DFT results

- VS3O9 in Cc: r²SCAN+U first moment of the normalized vanadium partial phonon density of states 254 cm^-1, first moment of the normalized sulfur partial phonon density of states 570 cm^-1, first moment of the normalized oxygen partial phonon density of states 491 cm^-1
- SrCaAg2As2 in P-3m1: r2SCAN first moment of the normalized strontium partial phonon density of states 104 cm^-1, first moment of the normalized calcium partial phonon density of states 149 cm^-1, first moment of the normalized silver partial phonon density of states 95 cm^-1, first moment of the normalized arsenic partial phonon density of states 136 cm^-1
- TbNi2Ge2 in I4/mmm: r2SCAN first moment of the normalized terbium partial phonon density of states 98 cm^-1, first moment of the normalized nickel partial phonon density of states 171 cm^-1, first moment of the normalized germanium partial phonon density of states 185 cm^-1
- RbEu2F8 in C2/m: r2SCAN ⟨ω_ph⟩ 217 cm^-1, Debye temperature θ_D from the average phonon frequency 416 K, max. phononic bandgap width 0 cm^-1, zero-point energy correction 40.4 meV per atom, heat capacity per unit mass at constant volume and 298 K 0.455 kJ/(kg K)
- AlP in P4_2/mnm: r2SCAN first moment of the normalized aluminum partial phonon density of states 305 cm^-1, first moment of the normalized phosphorus partial phonon density of states 298 cm^-1
- wurtzite-stannite Cu2CdGeS4 in Pmn21: r2SCAN first moment of the normalized copper partial phonon density of states 114 cm^-1, first moment of the normalized cadmium partial phonon density of states 97 cm^-1, first moment of the normalized germanium partial phonon density of states 204 cm^-1, first moment of the normalized sulfur partial phonon density of states 268 cm^-1
- La2AlN3 in C2/c: r2SCAN first moment of the normalized lanthanum partial phonon density of states 127 cm^-1, first moment of the normalized aluminum partial phonon density of states 433 cm^-1, first moment of the normalized nitrogen partial phonon density of states 424 cm^-1
- Ca10(O2)(PO4)6 in P-3: r2SCAN first moment of the normalized calcium partial phonon density of states 212 cm^-1, first moment of the normalized phosphorus partial phonon density of states 649 cm^-1, first moment of the normalized oxygen partial phonon density of states 486 cm^-1
- BaTiTeO6 in P312: r2SCAN first moment of the normalized barium partial phonon density of states 90 cm^-1, first moment of the normalized titanium partial phonon density of states 315 cm^-1, first moment of the normalized tellurium partial phonon density of states 246 cm^-1, first moment of the normalized oxygen partial phonon density of states 448 cm^-1
- CdZn4Te4S in Imm2: r²SCAN+rVV10 first moment of the normalized cadmium partial phonon density of states 97 cm^-1, first moment of the normalized zinc partial phonon density of states 141 cm^-1, first moment of the normalized tellurium partial phonon density of states 117 cm^-1, first moment of the normalized sulfur partial phonon density of states 252 cm^-1
- CsK2Sb in Fm-3m: r²SCAN+rVV10 first moment of the normalized cesium partial phonon density of states 44 cm^-1, first moment of the normalized potassium partial phonon density of states 102 cm^-1, first moment of the normalized antimony partial phonon density of states 69 cm^-1
- AcOBr in P4/nmm: r2SCAN first moment of the normalized actinium partial phonon density of states 103 cm^-1, first moment of the normalized oxygen partial phonon density of states 355 cm^-1, first moment of the normalized bromine partial phonon density of states 98 cm^-1
- Cu2O(SeO3) in P21/c: r2SCAN first moment of the normalized copper partial phonon density of states 205 cm^-1, first moment of the normalized selenium partial phonon density of states 258 cm^-1, first moment of the normalized oxygen partial phonon density of states 443 cm^-1
- olivine MgFeSiO4: r²SCAN+U first moment of the normalized magnesium partial phonon density of states 309 cm^-1, first moment of the normalized iron partial phonon density of states 204 cm^-1, first moment of the normalized silicon partial phonon density of states 584 cm^-1, first moment of the normalized oxygen partial phonon density of states 489 cm^-1
- K2HgO2 in I4/mmm: r2SCAN first moment of the normalized potassium partial phonon density of states 134 cm^-1, first moment of the normalized mercury partial phonon density of states 86 cm^-1, first moment of the normalized oxygen partial phonon density of states 340 cm^-1
- TlCuHfS3 in Cmcm: r2SCAN first moment of the normalized thallium partial phonon density of states 38 cm^-1, first moment of the normalized copper partial phonon density of states 127 cm^-1, first moment of the normalized hafnium partial phonon density of states 104 cm^-1, first moment of the normalized sulfur partial phonon density of states 248 cm^-1
- LaPdIrO6 in P-31c: r2SCAN first moment of the normalized lanthanum partial phonon density of states 107 cm^-1, first moment of the normalized palladium partial phonon density of states 255 cm^-1, first moment of the normalized iridium partial phonon density of states 188 cm^-1, first moment of the normalized oxygen partial phonon density of states 422 cm^-1
- SiF4 in I-43m: r²SCAN+rVV10 first moment of the normalized silicon partial phonon density of states 610 cm^-1, first moment of the normalized fluorine partial phonon density of states 343 cm^-1
- Sr2GeSe4 in Ama2: r²SCAN+rVV10 first moment of the normalized strontium partial phonon density of states 102 cm^-1, first moment of the normalized germanium partial phonon density of states 205 cm^-1, first moment of the normalized selenium partial phonon density of states 133 cm^-1
- MgAlCrS4 in Imma: r2SCAN first moment of the normalized magnesium partial phonon density of states 270 cm^-1, first moment of the normalized aluminum partial phonon density of states 277 cm^-1, first moment of the normalized chromium partial phonon density of states 235 cm^-1, first moment of the normalized sulfur partial phonon density of states 266 cm^-1
- Cu2Mn3O8 in C2/m: r²SCAN+U first moment of the normalized copper partial phonon density of states 194 cm^-1, first moment of the normalized manganese partial phonon density of states 340 cm^-1, first moment of the normalized oxygen partial phonon density of states 480 cm^-1
- Y4MnOSe6 in P63mc: r2SCAN first moment of the normalized yttrium partial phonon density of states 134 cm^-1, first moment of the normalized manganese partial phonon density of states 134 cm^-1, first moment of the normalized oxygen partial phonon density of states 384 cm^-1, first moment of the normalized selenium partial phonon density of states 136 cm^-1
- δ′-NbN in P6_3/mmc: r2SCAN first moment of the normalized niobium partial phonon density of states 253 cm^-1, first moment of the normalized nitrogen partial phonon density of states 531 cm^-1
- Np(P2S6)2 in I4_1/a: r2SCAN first moment of the normalized neptunium partial phonon density of states 91 cm^-1, first moment of the normalized phosphorus partial phonon density of states 398 cm^-1, first moment of the normalized sulfur partial phonon density of states 242 cm^-1